First-principles data

Q: What does DFT (PBE) give for a Zr_{Nb} center in orthorhombic Cr1 Nb1 P1 [No. 62] (12.5% Zr)?
A: The ⟨dNN⟩ (dopant site, 13-fold coordination) is 2.863 angstrom.